DFT results

Formula	Symmetry	Method	Result
TlGaO$_{2}$	P4$_{1}$2$_{1}$2	r²SCAN	density 7.74 g cm⁻³; decomposition energy (negative if stable) 27 meV per atom; E$_{coh}$ 4.19 eV atom⁻¹
RbAlMoI$_{7}$	C2/m	r2SCAN+rVV10	volume 39.5 Å^3/atom
TaOsSn	F-43m	GGA-PBE	net spin moment 0.00 Bohr magnetons per atom
RbAuTeO6	Imma	r²SCAN	density 6.46 g cm⁻³; E$_{coh}$ 3.41 eV atom⁻¹